Calculated properties

compound	system	method	remark	result
InP	C atom occupying an In lattice site, charge -1, C relaxed off the site, no free-carrier scattering, 1e20 defects/cm³	r2SCAN + T-matrix and Boltzmann transport	this method missed its lab check on dopants that give free carriers; the defect's scattering is probably a little low; rough, as its electronic state depends on the k-points	lattice thermal conductivity κL at 300 K including only the force-constant perturbation of the defect 19.8 W/(m K)
zinc-blende GeSi	Co atom occupying a Ge lattice site, ordered model, neutral, 1 unpaired electron, 1e20 defects/cm³	HSE06 (partly with r2SCAN force constants) + T-matrix and Boltzmann transport	the same calculation in r2SCAN missed its lab check; leaves out scattering by the defect's spin or reorientation; rough, as its electronic state depends on the k-points; the real, disordered material conducts heat much less well	lattice thermal conductivity κL at 300 K for a boundary mean free path of 20 nm 7.73 W/(m K); lattice thermal conductivity κL at 300 K for a boundary mean free path of 100 nm 14.8 W/(m K); lattice thermal conductivity κL at 300 K for a boundary mean free path of 1000 nm 22.0 W/(m K)